Computed values

r²SCAN run on O_i in a-In-Ga-Zn-O (In:Ga:Zn = 1:3:6), charge -1, with O bonded to Ga at 1.89 Å, Ga at 1.95 Å, Zn at 1.95 Å, Zn at 2.37 Å (remark: a learned potential made the glass) finished: Bader charge of that O = -1.32 e
harmonic transition-state theory on optB88-vdW//rev-vdW-DF2 run on breakdown of MoO2(CH3)Br already adsorbed on molybdenum (110) into MoO2Br* and CH3* (remark: the same calculation in rev-vdW-DF2 missed its lab check on barriers) finished: log10 of the forward rate constant in s⁻¹ (200 °C) = 9.6, log10 of the forward rate constant in s⁻¹ (300 °C) = 10.2, log10 of the forward rate constant in s⁻¹ (400 °C) = 10.6, log10 of the backward rate constant in s⁻¹ (300 °C, per site at unit coverages) = 7.2